First-principles data

[r²SCAN] MgLa2YO (P4/mmm, #123): lattice constant a = 5.203 Å, lattice constant c = 4.719 Å
[PBEsol] Zr4NbC2N3 (R3m, #160): formation energy = -1.40 eV/atom
[r²SCAN+SOC] La6Sc3CoPt5 (C2/m, #12), far pair (remark: doubtful: it includes the strain energy of another functional's geometry): interaction energy of the pair (negative for attraction) = -0.006 eV
[optB88-vdW] Hf2ZrCN2(010) surface (Immm, #71), 11.4 Å film (remark: doubtful: it includes the strain energy of another functional's geometry): surface energy = 1.98 J/m2
[r²SCAN+D3(BJ)-ATM] Cs2TlRuF6(110) surface (Fm-3m, #225), 9.8 Å film: ionization energy = 3.98 eV
[LDA] In3PSb2 (P3m1, #156), neutral phosphorus on the indium site (site 4 of 6), 36-atom cell, from the pure elements (remark: doubtful: it includes the strain energy of another functional's geometry): formation energy = 2.21 eV
[WC] Sc2WBiO8(010) surface (Cmmm, #65), 3.4 Å film (remark: doubtful): work function = 5.72 eV
[PBE0] CdSnZn2Te4 (I-4, #82), antimony incorporated on the cadmium sublattice, 1 in 4 (remark: doubtful): net spin moment of the cell = 1 μB, largest spin moment on one atom = 0.411 μB
[r²SCAN] ZrO2 (P42/nmc), Ru substituting for Zr, 1 in 16: net spin moment of the cell = 2 μB, largest spin moment on one atom = 1.259 μB
[MS-PBEl] Ba2In7Al (P-4m2, #115), neutral indium on the aluminum site, 40-atom cell: density of states within about 0.4 eV of the Fermi level = 0.295 states/eV per atom
[optPBE-vdW] Ga5AlPSb5 (P1, #1), neutral phosphorus on the gallium site (site 3 of 5), 24-atom cell, from the pure elements (remark: doubtful: it includes the strain energy of another functional's geometry): formation energy = 1.80 eV
[r²SCAN] Ta3Cr(110) surface (P4/mmm, #123), 6.7 Å film: surface energy = 2.80 J/m2
[HSE12] NbPd2, (010) slab, about 10 Å thick, with Ag for the outermost Pd: calculated band gap = 0.00 eV
[r²SCAN+D3(BJ)-ATM] InSbS2Se (P21/m, #11), atomically thin sheet, 1 layer: cleavage energy = 0.40 J/m2
[HSE06] calcium metagermanate perovskite (Pnma, #62), lead incorporated on the germanium sublattice, 1 in 8: lattice constant a = 5.371 Å, lattice constant b = 7.535 Å, lattice constant c = 5.316 Å, mean distance from the doped site to its 6 nearest neighbours = 2.090 Å, change in volume per atom = 4.178 %
[PET-OMat-S (machine-learned potential)] Cs2Ca2AsSb (P4mm, #99): volume = 41.1 Å³/atom
[HSEsol] ZrTi4Fe5(110) surface (P4/mmm, #123), 8.4 Å film: calculated band gap = 0.00 eV
[LAK] SrRhGe3 (I4mm, #107), neutral germanium on the rhodium site, 25-atom cell, from the pure elements: formation energy = 2.05 eV
[HSE06] Ag2SnTe3(100) surface (Cmc21, #36), 6.7 Å film: calculated band gap = 1.53 eV; vs experimental value: bulk Ag2SnTe3 (phase not stated): band gap 0.08 eV (electrical)
[HISS+SOC] K4ZnSb2 (R-3m), (10-10) surface, 5.1 Å film: calculated band gap = 0.70 eV
[PBEsol+SOC] Mg2CoH5 (P4/nmm), Fe substituting for Co, 1 in 8: net spin moment of the cell = 0.998 μB, largest spin moment on one atom = 0.406 μB, largest orbital moment on one atom, in size = 0.002 μB
[PBEsol] CsYbCl3 (R-3m, #166), barium incorporated on the cesium sublattice, 1 in 7: substitution energy = 1.66 eV
[HSE06] HgZn3Se2Te2 (R3m, #160): calculated widest gap near the Fermi level = 0.475 eV, calculated gap between filled and empty levels = 0.475 eV
[r²SCAN+SOC] Ni8PtSi3 (P1), far pair: density of states within about 0.4 eV of the Fermi level = 0.675 states/eV per atom